DFT results

When S6 Sn2 W1 (C2/m, #12) is calculated with rev-vdW-DF2, the volume per atom is 22.4 Å3/atom.